We ran HSE06 on Ge(Bi) in BiSn4La3 [I4/mcm, #140] (sublattice concentration 1/4) and found that its mean density of states in a window of roughly ±0.4 eV centred on EF is 0.455 states/eV per atom.

We ran r2SCAN on Ca2Ag4ZnAl3 [P-4m2] and found that its mean density of states in a window of roughly ±0.4 eV centred on EF is 0.483 states/eV per atom.

When Rh(Zr) in 1T-ZrTe2 [P-3m1, #164] (sublattice concentration 1/9) is calculated with LDA, the mean density of states in a window of roughly ±0.4 eV centred on EF is 0.336 states/eV per atom.

When a neutral Zr vacancy (site 3 of 3) in HfZr5C5 [P-1] (33-atom cell) is calculated with r2SCAN-L, the mean density of states in a window of roughly ±0.4 eV centred on EF is 0.292 states/eV per atom.

When Si(Ga) in Ga4Ir4Sr3 [I-42m, #121] (sublattice concentration 1/12) is calculated with HSE06, the mean density of states in a window of roughly ±0.4 eV centred on EF is 0.441 states/eV per atom.

We ran r2SCAN+D3(BJ) on ZnCu3Ca2Ge4 [P-4m2, #115] and found that its mean density of states in a window of roughly ±0.4 eV centred on EF is 0.301 states/eV per atom.

We ran HSE06 on a neutral Ga vacancy in Ti3GaC [Pm-3m] (40-atom cell) and found that its mean density of states in a window of roughly ±0.4 eV centred on EF is 0.471 states/eV per atom.

We ran BEEF-vdW on TiMnCu4Ga2 [P4/mmm] and found that its mean density of states in a window of roughly ±0.4 eV centred on EF is 0.382 states/eV per atom, its near-EF spin polarization is 5.40 % and its maximum spin magnetic moment on a single atom is 3.537 μ_B.

When PtPdCo4Ni2 [Pm, #6] is calculated with PBEsol, the mean density of states in a window of roughly ±0.4 eV centred on EF is 1.066 states/eV per atom, the near-EF spin polarization is -56.97 %, the maximum spin magnetic moment on a single atom is 1.798 μ_B and the formation energy referenced to the P3m1 phases of NiCo2Pd and NiCo2Pt is -2.788 meV/atom.

We ran r2SCAN+rVV10 on La substituting for Y in YFeC [P42/mmc] (1 in 8) and found that its mean density of states in a window of roughly ±0.4 eV centred on EF is 0.645 states/eV per atom, its near-EF spin polarization is -44.87 %, its total magnetization of the cell is 13.18 μ_B and its maximum spin magnetic moment on a single atom is 1.933 μ_B.

When a neutral Zn vacancy in Mg5Ag2Zn [Pbam] (32-atom cell) is calculated with LDA, the mean density of states in a window of roughly ±0.4 eV centred on EF is 0.295 states/eV per atom.

When GaCuPdY3Mg3 [P3, #143] is calculated with PBEsol, the mean density of states in a window of roughly ±0.4 eV centred on EF is 0.734 states/eV per atom.

We ran PBEsol on Zn10Au3PdY2 [Cm, #8] and found that its mean density of states in a window of roughly ±0.4 eV centred on EF is 0.367 states/eV per atom and its formation energy referenced to the Immm phases of YAu2Zn5 and YPd2Zn5 is 1.550 meV/atom.

We ran PBEsol+SOC on As substituting for P in FePdP [P4/nmm] (1 in 8) and found that its mean density of states in a window of roughly ±0.4 eV centred on EF is 0.917 states/eV per atom, its total magnetization of the cell is 4.728 μ_B, its maximum spin magnetic moment on a single atom is 0.581 μ_B and its max. abs. orbital moment on a single atom is 0.013 μ_B.

We ran HISS on CuCo3 [P-6m2, #187] and found that its mean density of states in a window of roughly ±0.4 eV centred on EF is 0.355 states/eV per atom, its near-EF spin polarization is -38.96 % and its maximum spin magnetic moment on a single atom is 2.152 μ_B.

We ran r2SCAN on SrAg8Ga4 [C2/m] and found that its mean density of states in a window of roughly ±0.4 eV centred on EF is 0.290 states/eV per atom.

We ran WC on a neutral Sc vacancy (site 2 of 2) in Sc3S4 [I4/mmm] (35-atom cell) and found that its mean density of states in a window of roughly ±0.4 eV centred on EF is 0.176 states/eV per atom.

We ran rev-vdW-DF2 on delta-Ni2Al3 and found that its mean density of states in a window of roughly ±0.4 eV centred on EF is 0.289 states/eV per atom.

We ran PBEsol on Li(Ni) in Al4NiPtRu2 [P4/mmm, #123] (sublattice concentration 1/4) and found that its mean density of states in a window of roughly ±0.4 eV centred on EF is 0.300 states/eV per atom.

When neutral La(i) in AlPd4La [Cmmm, #65] (calculated in a cell of 36 atoms) is calculated with TM, the mean density of states in a window of roughly ±0.4 eV centred on EF is 0.460 states/eV per atom.

We ran r2SCAN-L on Mn(Cu) in GaCuTa4 [I422, #97] (sublattice concentration 1/4) and found that its mean density of states in a window of roughly ±0.4 eV centred on EF is 0.775 states/eV per atom.

When neutral V(Al) in AlGa3Ca [I4mm, #107] (calculated in a cell of 25 atoms) is calculated with HSE06, the mean density of states in a window of roughly ±0.4 eV centred on EF is 0.280 states/eV per atom.

We ran mBEEF on CoIrGe2Si2 [C2/m, #12] and found that its mean density of states in a window of roughly ±0.4 eV centred on EF is 0.362 states/eV per atom.

When neutral Pt(Rh) in Pt5RhY2 [Pbam, #55] (calculated in a cell of 32 atoms) is calculated with r2SCAN, the mean density of states in a window of roughly ±0.4 eV centred on EF is 0.721 states/eV per atom.